DFT results

crystal; system; functional; remark; result
an O vacancy near the interface of HfO2/SiO2 on Si(001); 1.1 Å into the amorphous SiO2 from interface 1, the upper (001) face of Si against SiO2, total charge 0, reaction: Si-Si + HF → Si-F + H-Si; r2SCAN+rVV10; "one path at one site in one model; may include a change elsewhere in the stack; not checked against measurements"; "energy of the initial state with respect to the neutral site plus free HF -0.46 eV; apparent reaction barrier measured from the isolated neutral site and gaseous HF 0.42 eV; ΔE_FS vs. neutral site + HF(g) -2.95 eV"
ordinary Al–O bond in the vicinity of the interface of amorphous Al₂O₃ on amorphous In₃GaZn₂O₈; 2.8 Å into the amorphous Al2O3 from interface 2, total charge 0, reaction: among the atoms of Al-O + HF, a step that breaks O-Al, Al-O, Al-O and O-H and forms Al-O, Al-O and O-H; RPBE; "one path at one site in one model; an end point may not be fully relaxed; not checked against measurements"; "energy of the initial state with respect to the neutral site plus free HF 0.51 eV; ΔE_FS vs. neutral site + HF(g) 0.39 eV"
regular Al-O bond near the interface of Al2O3 on Al0.25Ga0.75N(0001); 1.6 Å into the amorphous Al2O3 from interface 1, the Ga face, (0001), of Al0.25Ga0.75N against Al2O3, total charge 0, reaction: among the atoms of Al-O + HF, a step that breaks O-Al, Al-F, O-H and Al-F and forms O-H, O-Al, Al-F and Al-F; r2SCAN+rVV10; "one path at one site in one model; not checked against measurements"; "energy of the initial state with respect to the neutral site plus free HF -1.27 eV; ΔE_FS vs. neutral site + HF(g) 0.91 eV"